Calculated properties

Mg2HgCdSe4 (space group P-4m2), (100) surface / r2SCAN+rVV10 / surface formation energy: 0.51 J m-2
YSnGe (space group Cmcm), (041) face, slab: large / r2SCAN / E_ads(H) from r2SCAN: -0.206 eV
ScZr3N4 (space group Cmmm) / r2SCAN / computed bandgap energy: 0.00 eV
Rb2PtTe2 (space group Immm) / r2SCAN / optical dielectric constant calculated with r2SCAN: 6.17
Ca5Ga2As6 (space group Pbam) / r2SCAN+rVV10 / bulk modulus: 56 GPa
Th2ReAl3 (space group P6_3/mmc), (11-22) face / r2SCAN+rVV10 / surface formation energy: 1.78 J m-2
GdO(NO2) (space group Cmme), (110) face, atoms: as cut / r2SCAN+rVV10 / E_vac − E_VBM (semilocal DFT): 5.47 eV / EA (semi-local DFT): 3.23 eV
Sc4GeS2 (space group Cmcm), (011) face / r2SCAN / electron work function: 2.78 eV
Rb16K7AgRh8Cl48 (space group P-3m1) / HSEsol / V/N: 31.7 Å³ per atom
MoAlGe (space group P3_212) / r2SCAN / formation energy per atom: -0.27 eV per atom
LaRu4B4 (space group P42/n), (110) surface / r2SCAN / electron work function: 2.77 eV
Tl3NbS4 (space group I-43m) / r2SCAN+rVV10 / volumetric mass density: 6.22 g/cm^3 / cohesive energy: 4.04 eV per atom
MgNi2O3(O2) (space group Cmcm) / r2SCAN / formation energy per atom: -1.21 eV per atom
PbGe3Se4 (space group Pm) / r2SCAN+rVV10 / magnetic moment per atom: 0.00 μB/atom
AsSO4F3 (space group P212121) / HSE06+D3 / V/N: 12.6 Å³ per atom
Fe7In(PO4)8 (space group P1), (10-1) surface / r2SCAN+U (remark: perhaps lowered by a distortion) / surface formation energy: 0.69 J m-2